Relaxed structures from a DFT study of a neutral Ge atom on Ga's site in clean GaAs(110)

They can include metastable forms and reference structures, such as a clean host or a free molecule. Learned potentials proposed many of the starting structures, and made any amorphous part.

A slab (As54Ga53GeH12, net moment 1 μB), relaxed in r2SCAN+rVV10 with the first 24 atoms held:
120
Lattice="11.9806 0 0 0 11.2954 0 0 0 30" pbc="T T F"
H 0 0.529 6.033
H 3.994 0.529 6.033
H 7.987 0.529 6.033
H 1.997 3.73 6
H 5.99 3.73 6
H 9.984 3.73 6
H 0 6.176 6.033
H 3.994 6.176 6.033
H 7.987 6.176 6.033
H 1.997 9.378 6
H 5.99 9.378 6
H 9.984 9.378 6
As 0 1.412 7.282
As 3.994 1.412 7.282
As 7.987 1.412 7.282
Ga 1.997 2.824 7.282
Ga 5.99 2.824 7.282
Ga 9.984 2.824 7.282
As 0 7.06 7.282
As 3.994 7.06 7.282
As 7.987 7.06 7.282
Ga 1.997 8.472 7.282
Ga 5.99 8.472 7.282
Ga 9.984 8.472 7.282
Ga 0 5.566 9.232
Ga 3.993 5.566 9.232
Ga 7.987 5.566 9.232
Ga 0 11.213 9.232
Ga 3.993 11.213 9.231
Ga 7.987 11.213 9.231
As 1.997 4.154 9.3
As 5.99 4.155 9.299
As 9.984 4.154 9.3
As 1.997 9.802 9.3
As 5.99 9.802 9.3
As 9.984 9.802 9.3
As 0 1.325 11.244
As 3.994 1.325 11.243
As 7.987 1.325 11.243
As 0 6.972 11.244
As 3.993 6.973 11.244
As 7.987 6.973 11.244
Ga 1.997 2.736 11.28
Ga 5.99 2.736 11.278
Ga 9.984 2.736 11.281
Ga 1.996 8.384 11.281
Ga 5.99 8.384 11.281
Ga 9.984 8.384 11.281
Ga 0 5.563 13.249
Ga 3.993 5.563 13.249
Ga 7.987 5.563 13.249
Ga 3.993 11.211 13.248
Ga 7.987 11.211 13.248
As 1.997 4.151 13.267
As 5.99 4.152 13.262
As 9.984 4.151 13.267
As 1.997 9.8 13.267
As 5.99 9.8 13.267
As 9.984 9.8 13.267
Ga 0 11.212 13.25
As 0 1.323 15.257
As 3.993 1.324 15.253
As 7.987 1.324 15.253
Ga 1.996 2.736 15.257
Ga 5.99 2.737 15.251
Ga 9.985 2.736 15.257
As 0 6.972 15.254
As 3.993 6.972 15.253
As 7.988 6.972 15.253
Ga 1.996 8.383 15.256
Ga 5.99 8.383 15.255
Ga 9.985 8.383 15.256
As 1.996 4.157 17.245
As 5.99 4.155 17.238
As 9.985 4.157 17.244
As 1.996 9.797 17.247
As 5.99 9.801 17.244
As 9.985 9.797 17.247
Ga 0 5.571 17.265
Ga 3.995 5.567 17.261
Ga 7.986 5.567 17.261
Ga 0 11.213 17.267
Ga 3.991 11.21 17.258
Ga 7.99 11.21 17.257
Ga 1.993 2.741 19.228
Ga 5.99 2.713 19.207
Ga 9.988 2.741 19.228
Ga 2 8.385 19.237
Ga 5.99 8.389 19.231
Ga 9.98 8.385 19.238
As 0 1.313 19.278
As 3.988 1.316 19.263
As 7.993 1.316 19.263
As 0 6.964 19.279
As 3.998 6.959 19.276
As 7.983 6.959 19.276
As 5.99 4.136 21.2
As 1.999 4.17 21.235
As 9.982 4.17 21.235
As 2.008 9.825 21.239
As 5.99 9.827 21.235
As 9.972 9.825 21.239
Ga 0 5.59 21.339
Ga 4.006 5.584 21.336
Ga 7.975 5.584 21.336
Ga 0 11.229 21.335
Ga 4.008 11.264 21.326
Ga 7.972 11.264 21.326
Ga 1.999 2.344 22.815
Ga 9.982 2.344 22.815
Ga 1.999 7.983 22.8
Ga 5.99 7.988 22.804
Ga 9.981 7.983 22.8
Ge 5.99 2.655 23.15
As 0 1.147 23.486
As 4.033 1.19 23.464
As 7.948 1.19 23.464
As 0 6.805 23.487
As 3.997 6.797 23.484
As 7.983 6.797 23.484

A slab (As54Ga53GeH12, net moment 1 μB), relaxed in r2SCAN+rVV10 with the first 24 atoms held:
120
Lattice="11.9806 0 0 0 11.2954 0 0 0 30" pbc="T T F"
H 0 0.529 6.033
H 3.994 0.529 6.033
H 7.987 0.529 6.033
H 1.997 3.73 6
H 5.99 3.73 6
H 9.984 3.73 6
H 0 6.176 6.033
H 3.994 6.176 6.033
H 7.987 6.176 6.033
H 1.997 9.378 6
H 5.99 9.378 6
H 9.984 9.378 6
As 0 1.412 7.282
As 3.994 1.412 7.282
As 7.987 1.412 7.282
Ga 1.997 2.824 7.282
Ga 5.99 2.824 7.282
Ga 9.984 2.824 7.282
As 0 7.06 7.282
As 3.994 7.06 7.282
As 7.987 7.06 7.282
Ga 1.997 8.472 7.282
Ga 5.99 8.472 7.282
Ga 9.984 8.472 7.282
Ga 0 5.566 9.232
Ga 3.993 5.566 9.232
Ga 7.987 5.566 9.232
Ga 0 11.213 9.232
Ga 3.993 11.214 9.232
Ga 7.987 11.214 9.232
As 1.997 4.154 9.3
As 5.99 4.154 9.3
As 9.984 4.155 9.3
As 1.997 9.802 9.299
As 5.99 9.802 9.299
As 9.984 9.802 9.3
As 0 1.325 11.244
As 3.993 1.326 11.245
As 7.987 1.325 11.244
As 0 6.972 11.244
As 3.993 6.972 11.244
As 7.987 6.972 11.244
Ga 1.996 2.737 11.28
Ga 5.991 2.737 11.28
Ga 9.984 2.737 11.279
Ga 1.997 8.384 11.278
Ga 5.99 8.384 11.278
Ga 9.984 8.384 11.281
Ga -0.001 5.563 13.25
Ga 7.988 5.563 13.25
As 1.997 4.151 13.266
As 5.99 4.151 13.266
As 9.984 4.151 13.264
Ga 3.994 5.563 13.25
As 1.996 9.801 13.263
As 5.991 9.801 13.263
As 9.984 9.799 13.267
Ga 3.993 11.211 13.251
Ga 7.988 11.212 13.251
Ga 11.979 11.212 13.25
Ga 1.995 8.381 15.246
Ga 5.992 8.381 15.246
As 3.993 1.328 15.257
As 7.989 1.326 15.256
As 11.979 1.326 15.256
Ga 1.993 2.737 15.256
Ga 5.994 2.737 15.256
Ga 9.984 2.741 15.257
As 0 6.971 15.254
As 3.994 6.973 15.254
As 7.987 6.971 15.254
Ga 9.984 8.384 15.256
As 1.999 4.154 17.243
As 5.988 4.154 17.242
As 9.983 4.162 17.241
As 1.989 9.797 17.235
As 5.998 9.797 17.235
As 9.984 9.8 17.245
Ga 3.993 11.186 17.241
Ga 0 5.572 17.267
Ga 3.994 5.566 17.261
Ga 7.986 5.572 17.267
Ga 7.992 11.217 17.266
Ga 11.976 11.216 17.264
As 3.994 1.326 19.246
Ga 1.971 2.748 19.243
Ga 6.017 2.75 19.244
Ga 9.983 2.752 19.231
Ga 2.001 8.361 19.205
Ga 5.986 8.363 19.206
Ga 9.984 8.387 19.236
As 7.995 1.319 19.277
As 11.972 1.319 19.275
As 3.994 6.947 19.282
As 7.99 6.959 19.284
As 11.977 6.959 19.285
As 1.996 4.166 21.241
As 5.992 4.165 21.242
As 9.983 4.161 21.239
As 1.981 9.801 21.21
As 6.004 9.805 21.213
As 9.982 9.823 21.232
Ge 3.992 11.232 21.282
Ga 7.997 -0.001 21.36
Ga 3.994 5.594 21.36
Ga 7.991 5.596 21.354
Ga 11.975 5.595 21.354
Ga 11.969 11.29 21.355
Ga 1.96 2.293 22.752
Ga 6.03 2.296 22.755
Ga 9.984 2.312 22.788
Ga 2.013 7.941 22.777
Ga 5.972 7.942 22.777
Ga 9.984 7.965 22.769
As 3.996 1.111 23.41
As 7.996 1.155 23.529
As 11.974 1.153 23.524
As 0.001 6.817 23.494
As 3.993 6.791 23.518
As 7.985 6.818 23.492

A slab (As54Ga53GeH12, net moment 1 μB), relaxed in r2SCAN+rVV10 with the first 24 atoms held:
120
Lattice="11.9806 0 0 0 11.2954 0 0 0 30" pbc="T T F"
H 0 0.529 6.033
H 3.994 0.529 6.033
H 7.987 0.529 6.033
H 1.997 3.73 6
H 5.99 3.73 6
H 9.984 3.73 6
H 0 6.176 6.033
H 3.994 6.176 6.033
H 7.987 6.176 6.033
H 1.997 9.378 6
H 5.99 9.378 6
H 9.984 9.378 6
As 0 1.412 7.282
As 3.994 1.412 7.282
As 7.987 1.412 7.282
Ga 1.997 2.824 7.282
Ga 5.99 2.824 7.282
Ga 9.984 2.824 7.282
As 0 7.06 7.282
As 3.994 7.06 7.282
As 7.987 7.06 7.282
Ga 1.997 8.472 7.282
Ga 5.99 8.472 7.282
Ga 9.984 8.472 7.282
Ga 0 5.566 9.232
Ga 3.994 5.566 9.232
Ga 7.987 5.566 9.232
Ga 0 11.214 9.231
Ga 3.994 11.214 9.231
Ga 7.987 11.213 9.231
As 1.997 4.154 9.301
As 5.991 4.154 9.301
As 9.984 4.154 9.3
As 1.997 9.803 9.297
As 5.99 9.802 9.3
As 9.984 9.802 9.301
As -0.001 1.325 11.243
As 3.994 1.326 11.244
As 7.987 1.324 11.244
As 0 6.972 11.245
As 3.993 6.972 11.245
As 7.987 6.973 11.244
Ga 1.996 2.737 11.283
Ga 5.991 2.736 11.281
Ga 9.983 2.737 11.281
Ga 1.997 8.384 11.274
Ga 5.99 8.384 11.279
Ga 9.984 8.384 11.281
Ga -0.001 11.211 13.248
Ga 3.993 11.21 13.247
Ga 7.989 11.21 13.25
As 1.997 4.152 13.27
As 5.991 4.153 13.267
As 9.983 4.153 13.266
Ga -0.001 5.563 13.252
Ga 3.994 5.563 13.252
Ga 7.988 5.565 13.251
As 1.996 9.799 13.258
As 5.991 9.799 13.266
As 9.984 9.796 13.27
Ga 1.995 8.381 15.242
As 3.995 1.331 15.251
As 7.989 1.327 15.253
As 11.977 1.329 15.251
Ga 1.993 2.738 15.261
Ga 5.995 2.739 15.257
Ga 9.983 2.744 15.259
As 0.001 6.966 15.26
As 3.993 6.968 15.259
As 7.987 6.968 15.259
Ga 5.99 8.378 15.25
Ga 9.986 8.381 15.261
As 1.989 9.798 17.224
As 5.995 9.799 17.236
As 9.988 9.802 17.246
Ga 3.987 11.188 17.231
As 5.988 4.148 17.252
As 1.999 4.154 17.255
As 9.984 4.159 17.251
Ga 0 5.575 17.284
Ga 3.995 5.568 17.276
Ga 7.986 5.571 17.277
Ga 0.001 11.22 17.257
Ga 7.992 11.212 17.255
As 3.988 1.321 19.242
Ga 9.983 2.749 19.243
Ga 2.005 8.391 19.217
Ga 5.984 8.37 19.209
Ga 9.987 8.395 19.239
As 7.995 1.308 19.267
As 11.976 1.319 19.272
Ga 6.016 2.743 19.251
Ga 1.969 2.765 19.262
As 0.005 6.977 19.291
As 3.989 6.961 19.286
As 7.991 6.966 19.289
As 5.971 4.191 21.233
As 10.003 4.189 21.236
As 5.993 9.793 21.234
As 1.992 4.216 21.255
As 1.98 9.739 21.259
As 9.992 9.813 21.252
Ga 0.026 11.241 21.325
Ge 3.956 11.177 21.251
Ga 7.997 11.251 21.335
Ga 7.99 5.584 21.353
Ga 0.005 5.67 21.398
Ga 3.98 5.66 21.397
Ga 6.026 2.329 22.748
Ga 1.955 2.345 22.766
Ga 9.988 2.351 22.793
Ga 10.007 7.977 22.843
Ga 5.947 7.954 22.863
Ga 2.02 8.308 23.319
As 3.989 1.102 23.365
As 11.976 1.147 23.487
As 7.993 1.155 23.491
As 0.018 6.849 23.524
As 3.978 6.802 23.545
As 7.984 6.822 23.48

A slab (As54Ga53GeH12, net moment 1 μB), relaxed in r2SCAN+rVV10 with the first 24 atoms held:
120
Lattice="11.9806 0 0 0 11.2954 0 0 0 30" pbc="T T F"
H 0 0.529 6.033
H 3.994 0.529 6.033
H 7.987 0.529 6.033
H 1.997 3.73 6
H 5.99 3.73 6
H 9.984 3.73 6
H 0 6.176 6.033
H 3.994 6.176 6.033
H 7.987 6.176 6.033
H 1.997 9.378 6
H 5.99 9.378 6
H 9.984 9.378 6
As 0 1.412 7.282
As 3.994 1.412 7.282
As 7.987 1.412 7.282
Ga 1.997 2.824 7.282
Ga 5.99 2.824 7.282
Ga 9.984 2.824 7.282
As 0 7.06 7.282
As 3.994 7.06 7.282
As 7.987 7.06 7.282
Ga 1.997 8.472 7.282
Ga 5.99 8.472 7.282
Ga 9.984 8.472 7.282
Ga 0 5.566 9.232
Ga 3.993 5.566 9.231
Ga 7.988 5.566 9.231
Ga 0 11.213 9.232
Ga 3.993 11.213 9.232
Ga 7.988 11.213 9.233
As 1.997 4.154 9.301
As 5.99 4.157 9.295
As 9.984 4.154 9.301
As 1.996 9.801 9.301
As 5.99 9.802 9.302
As 9.984 9.801 9.301
As 0 1.326 11.244
As 3.993 1.324 11.245
As 7.987 1.324 11.246
As 0 6.97 11.246
As 3.993 6.972 11.245
As 7.988 6.972 11.245
Ga 1.997 2.737 11.282
Ga 5.99 2.737 11.27
Ga 9.984 2.737 11.282
Ga 1.995 8.384 11.281
Ga 5.99 8.383 11.282
Ga 9.985 8.384 11.281
Ga 3.991 5.562 13.25
Ga 0 11.214 13.25
Ga 3.992 11.207 13.25
Ga 7.989 11.207 13.25
As 1.995 4.15 13.27
As 9.986 4.15 13.27
As 5.99 4.153 13.251
Ga 0 5.567 13.257
Ga 7.99 5.562 13.25
As 1.994 9.799 13.267
As 5.99 9.797 13.27
As 9.986 9.799 13.267
Ga 5.99 2.72 15.221
As 0 1.317 15.262
As 3.99 1.318 15.258
As 7.99 1.319 15.258
Ga 1.994 2.734 15.26
Ga 9.987 2.733 15.26
As 0 6.976 15.263
As 3.991 6.974 15.254
As 7.99 6.974 15.254
Ga 1.996 8.392 15.263
Ga 5.99 8.382 15.261
Ga 9.984 8.393 15.263
As 1.996 4.15 17.247
As 9.985 4.15 17.247
As 5.99 4.17 17.183
Ga 0 5.565 17.269
Ga 3.98 5.576 17.264
Ga 8.001 5.576 17.264
As 2 9.799 17.263
As 5.99 9.791 17.259
As 9.98 9.799 17.263
Ga 0 11.212 17.277
Ga 4.003 11.211 17.27
Ga 7.978 11.211 17.27
Ga 1.989 2.75 19.246
Ge 5.99 2.773 19.249
Ga 9.991 2.75 19.246
Ga 1.997 8.368 19.246
Ga 9.984 8.368 19.246
As 0 1.303 19.291
As 3.994 1.304 19.308
As 7.986 1.305 19.308
As 0 6.945 19.283
As 4.001 6.947 19.287
As 7.98 6.947 19.287
Ga 5.991 8.385 19.257
As 2.01 9.806 21.237
As 9.971 9.806 21.236
As 1.996 4.148 21.26
As 5.99 4.106 21.331
As 9.985 4.148 21.26
Ga 3.999 5.562 21.344
Ga 7.982 5.562 21.344
As 5.99 9.822 21.259
Ga 0 5.574 21.352
Ga 0 11.211 21.355
Ga 4.005 11.257 21.415
Ga 7.975 11.257 21.415
Ga 2 2.309 22.844
Ga 9.981 2.309 22.843
Ga 1.996 7.963 22.801
Ga 5.99 7.965 22.81
Ga 9.985 7.963 22.801
Ga 5.991 2.438 23.091
As 0 1.128 23.499
As 0 6.786 23.5
As 3.995 6.778 23.489
As 7.986 6.778 23.489
As 3.979 1.143 23.551
As 8.002 1.143 23.55

A slab (As54Ga53GeH12, net moment 1 μB), relaxed in r2SCAN+rVV10 with the first 24 atoms held:
120
Lattice="11.9806 0 0 0 11.2954 0 0 0 30" pbc="T T F"
H 0 0.529 6.033
H 3.994 0.529 6.033
H 7.987 0.529 6.033
H 1.997 3.73 6
H 5.99 3.73 6
H 9.984 3.73 6
H 0 6.176 6.033
H 3.994 6.176 6.033
H 7.987 6.176 6.033
H 1.997 9.378 6
H 5.99 9.378 6
H 9.984 9.378 6
As 0 1.412 7.282
As 3.994 1.412 7.282
As 7.987 1.412 7.282
Ga 1.997 2.824 7.282
Ga 5.99 2.824 7.282
Ga 9.984 2.824 7.282
As 0 7.06 7.282
As 3.994 7.06 7.282
As 7.987 7.06 7.282
Ga 1.997 8.472 7.282
Ga 5.99 8.472 7.282
Ga 9.984 8.472 7.282
Ga 0 5.566 9.232
Ga 3.993 5.566 9.231
Ga 7.988 5.566 9.231
Ga 0 11.214 9.232
Ga 3.993 11.213 9.233
Ga 7.988 11.213 9.233
As 1.997 4.154 9.3
As 5.99 4.156 9.295
As 9.984 4.154 9.3
As 1.996 9.801 9.301
As 5.99 9.802 9.302
As 9.984 9.801 9.301
As 0 1.327 11.243
As 3.993 1.324 11.246
As 7.987 1.324 11.246
As 0 6.971 11.246
As 3.993 6.972 11.245
As 7.988 6.972 11.245
Ga 1.997 2.738 11.281
Ga 5.99 2.736 11.27
Ga 9.984 2.738 11.281
Ga 1.996 8.384 11.282
Ga 5.99 8.384 11.282
Ga 9.985 8.384 11.282
Ga 3.991 5.563 13.25
Ga 7.989 5.563 13.25
Ga 0 11.215 13.25
As 1.995 4.15 13.269
As 5.99 4.153 13.252
As 9.985 4.15 13.269
Ga 0 5.567 13.256
As 1.994 9.8 13.267
As 5.99 9.798 13.27
As 9.986 9.8 13.267
Ga 3.992 11.208 13.251
Ga 7.988 11.208 13.251
Ga 5.99 2.722 15.223
As 0 1.318 15.261
As 3.991 1.319 15.259
As 7.99 1.319 15.259
Ga 1.994 2.734 15.258
Ga 9.986 2.734 15.258
As 0 6.977 15.263
As 3.99 6.976 15.252
As 7.99 6.976 15.252
Ga 1.996 8.393 15.263
Ga 5.99 8.383 15.261
Ga 9.985 8.394 15.263
As 1.996 4.151 17.245
As 5.99 4.179 17.181
As 9.984 4.151 17.245
Ga 0 5.566 17.268
Ga 3.98 5.579 17.262
Ga 8.001 5.579 17.262
As 2 9.799 17.264
As 5.99 9.791 17.259
As 9.981 9.799 17.264
Ga 0 11.212 17.276
Ga 4.002 11.21 17.271
Ga 7.979 11.21 17.271
Ga 1.989 2.748 19.241
Ga 9.992 2.748 19.241
Ge 5.99 2.765 19.241
Ga 1.997 8.369 19.248
Ga 9.984 8.369 19.248
As 0 1.301 19.291
As 3.99 1.299 19.313
As 7.99 1.299 19.313
As 0 6.946 19.283
As 4 6.949 19.285
As 7.98 6.949 19.285
Ga 5.99 8.386 19.257
As 2.007 9.799 21.244
As 9.974 9.799 21.244
As 1.994 4.147 21.253
As 5.99 4.113 21.315
As 9.986 4.147 21.253
Ga 3.993 5.563 21.341
Ga 7.988 5.563 21.341
As 5.99 9.82 21.262
Ga 0 5.574 21.351
Ga 0 11.211 21.356
Ga 4.001 11.251 21.416
Ga 7.98 11.252 21.415
Ga 1.996 2.311 22.835
Ga 9.985 2.311 22.835
Ga 1.993 7.951 22.801
Ga 5.99 7.957 22.806
Ga 9.988 7.951 22.801
Ga 5.99 2.39 23.008
As 0 1.13 23.5
As 3.978 1.151 23.548
As 8.002 1.151 23.548
As 0 6.773 23.506
As 3.996 6.77 23.488
As 7.985 6.77 23.488

A slab (As54Ga53GeH12, net moment 1 μB), relaxed in r2SCAN+rVV10 with the first 24 atoms held:
120
Lattice="11.9806 0 0 0 11.2954 0 0 0 30" pbc="T T F"
H 0 0.529 6.033
H 3.994 0.529 6.033
H 7.987 0.529 6.033
H 1.997 3.73 6
H 5.99 3.73 6
H 9.984 3.73 6
H 0 6.176 6.033
H 3.994 6.176 6.033
H 7.987 6.176 6.033
H 1.997 9.378 6
H 5.99 9.378 6
H 9.984 9.378 6
As 0 1.412 7.282
As 3.994 1.412 7.282
As 7.987 1.412 7.282
Ga 1.997 2.824 7.282
Ga 5.99 2.824 7.282
Ga 9.984 2.824 7.282
As 0 7.06 7.282
As 3.994 7.06 7.282
As 7.987 7.06 7.282
Ga 1.997 8.472 7.282
Ga 5.99 8.472 7.282
Ga 9.984 8.472 7.282
Ga 0 5.566 9.232
Ga 3.994 5.565 9.231
Ga 7.987 5.566 9.232
Ga 3.994 11.214 9.234
Ga 7.989 11.214 9.232
Ga 11.979 11.214 9.232
As 1.997 4.154 9.301
As 5.99 4.154 9.301
As 9.984 4.155 9.3
As 1.996 9.803 9.299
As 5.991 9.803 9.299
As 9.984 9.801 9.3
As 7.989 1.327 11.243
As 11.978 1.327 11.243
As 0.001 6.97 11.245
As 3.994 6.97 11.244
As 7.986 6.97 11.245
As 3.994 1.328 11.251
Ga 1.994 2.737 11.282
Ga 5.993 2.737 11.282
Ga 9.984 2.744 11.284
Ga 1.996 8.381 11.274
Ga 5.991 8.381 11.274
Ga 9.984 8.383 11.279
Ga 3.994 11.189 13.24
Ga 7.992 11.214 13.248
Ga 11.975 11.214 13.248
As 1.999 4.147 13.269
As 5.988 4.147 13.27
As 9.984 4.159 13.27
Ga 0.003 5.57 13.26
Ga 3.994 5.562 13.251
Ga 7.984 5.57 13.26
As 1.99 9.798 13.26
As 5.997 9.798 13.26
As 9.984 9.798 13.263
As 3.994 1.337 15.243
Ga 2.008 8.379 15.241
Ga 5.979 8.379 15.241
As 7.994 1.325 15.252
As 11.973 1.325 15.252
Ga 1.971 2.749 15.272
Ga 6.016 2.749 15.272
Ga 9.984 2.75 15.262
As 0.002 6.98 15.265
As 3.994 6.962 15.26
As 7.985 6.98 15.265
Ga 9.984 8.392 15.258
As 9.984 9.799 17.245
As 1.993 4.157 17.251
As 5.994 4.157 17.251
As 9.984 4.154 17.25
Ga 3.994 5.564 17.281
Ga 7.992 5.572 17.279
Ga 11.976 5.572 17.279
As 1.988 9.791 17.251
As 5.999 9.791 17.251
Ge 3.994 11.219 17.266
Ga 8.002 11.242 17.274
Ga 11.965 11.242 17.274
Ga 1.972 2.732 19.234
Ga 6.015 2.732 19.234
Ga 9.984 2.734 19.244
Ga 9.984 8.382 19.244
As 3.994 1.309 19.295
As 7.994 1.3 19.295
As 11.973 1.3 19.295
As 3.994 6.94 19.294
As 7.99 6.96 19.284
As 11.977 6.96 19.283
Ga 2.006 8.359 19.265
Ga 5.981 8.359 19.265
As 1.996 4.151 21.229
As 5.991 4.151 21.229
As 9.984 4.155 21.234
As 1.987 9.784 21.246
As 6 9.784 21.246
As 9.984 9.79 21.242
Ga 3.994 5.579 21.372
Ga 7.99 5.592 21.361
Ga 11.978 5.592 21.36
Ga 3.994 11.18 21.368
Ga 7.992 11.22 21.368
Ga 11.976 11.22 21.368
Ga 1.989 2.28 22.759
Ga 5.998 2.28 22.759
Ga 9.984 2.283 22.767
Ga 1.995 7.918 22.789
Ga 5.992 7.918 22.789
Ga 9.984 7.926 22.784
As 0 1.137 23.507
As 3.994 1.135 23.475
As 7.987 1.137 23.507
As 3.993 6.779 23.515
As 7.99 6.779 23.512
As 11.978 6.779 23.512

A slab (As54Ga53GeH12, net moment 1 μB), relaxed in r2SCAN+rVV10 with the first 24 atoms held:
120
Lattice="11.9806 0 0 0 11.2954 0 0 0 30" pbc="T T F"
H 0 0.529 6.033
H 3.994 0.529 6.033
H 7.987 0.529 6.033
H 1.997 3.73 6
H 5.99 3.73 6
H 9.984 3.73 6
H 0 6.176 6.033
H 3.994 6.176 6.033
H 7.987 6.176 6.033
H 1.997 9.378 6
H 5.99 9.378 6
H 9.984 9.378 6
As 0 1.412 7.282
As 3.994 1.412 7.282
As 7.987 1.412 7.282
Ga 1.997 2.824 7.282
Ga 5.99 2.824 7.282
Ga 9.984 2.824 7.282
As 0 7.06 7.282
As 3.994 7.06 7.282
As 7.987 7.06 7.282
Ga 1.997 8.472 7.282
Ga 5.99 8.472 7.282
Ga 9.984 8.472 7.282
Ga 3.994 5.563 9.232
Ga 7.994 5.567 9.231
Ga 11.973 5.567 9.231
Ga 3.994 11.207 9.217
Ga 7.989 11.213 9.234
Ga 11.978 11.213 9.234
As 9.984 4.146 9.304
As 1.991 4.16 9.297
As 5.996 4.16 9.297
As 1.995 9.8 9.305
As 5.992 9.8 9.305
As 9.984 9.798 9.305
As 3.994 1.368 11.188
As 0.001 1.32 11.251
As 7.986 1.321 11.251
Ga 9.984 2.735 11.29
Ga 1.982 2.752 11.279
Ga 6.005 2.752 11.279
As 3.993 6.963 11.252
As 7.993 6.964 11.251
As 11.975 6.964 11.251
Ga 1.994 8.369 11.277
Ga 5.993 8.369 11.277
Ga 9.984 8.385 11.291
As 1.996 4.147 13.279
As 5.991 4.147 13.279
As 9.984 4.145 13.28
Ga 3.994 5.558 13.264
Ga 7.989 5.561 13.265
Ga 11.979 5.561 13.265
As 1.958 9.751 13.287
As 6.029 9.752 13.287
As 9.984 9.797 13.28
Ge 3.993 11.217 13.263
Ga 7.993 11.216 13.266
Ga 11.974 11.216 13.266
As 0 1.317 15.276
As 3.994 1.35 15.335
As 7.987 1.317 15.276
Ga 1.983 2.744 15.281
Ga 6.004 2.744 15.281
Ga 9.984 2.733 15.276
As 3.993 6.957 15.275
As 7.995 6.958 15.278
As 11.973 6.958 15.278
Ga 1.993 8.36 15.295
Ga 5.994 8.36 15.294
Ga 9.984 8.381 15.274
As 9.984 4.136 17.272
As 1.992 4.151 17.271
As 5.995 4.151 17.271
Ga 3.993 5.556 17.29
Ga 7.996 5.559 17.295
Ga 11.971 5.559 17.295
As 1.995 9.792 17.269
As 5.992 9.792 17.269
As 9.984 9.793 17.266
Ga 3.994 11.199 17.317
Ga 7.989 11.207 17.291
Ga 11.979 11.207 17.291
As 0.003 1.3 19.304
As 3.993 1.303 19.319
As 7.984 1.3 19.304
Ga 1.997 2.725 19.252
Ga 5.99 2.725 19.252
Ga 9.984 2.718 19.256
As 3.994 6.952 19.299
As 7.99 6.957 19.302
As 11.977 6.956 19.302
Ga 1.996 8.375 19.259
Ga 5.991 8.375 19.259
Ga 9.984 8.382 19.259
As 1.996 4.157 21.253
As 5.991 4.157 21.253
As 9.984 4.154 21.254
As 1.999 9.804 21.263
As 5.988 9.804 21.263
As 9.984 9.814 21.261
Ga 3.993 5.576 21.36
Ga 7.988 5.577 21.362
Ga 11.979 5.577 21.361
Ga 0.004 11.231 21.372
Ga 3.993 11.231 21.386
Ga 7.983 11.231 21.372
Ga 1.997 2.331 22.835
Ga 5.99 2.331 22.835
Ga 9.984 2.326 22.83
Ga 1.996 7.964 22.827
Ga 5.991 7.964 22.827
Ga 9.984 7.972 22.825
As 0.002 1.151 23.518
As 3.994 1.156 23.53
As 7.985 1.151 23.518
As 3.993 6.783 23.512
As 7.99 6.787 23.513
As 11.978 6.786 23.513
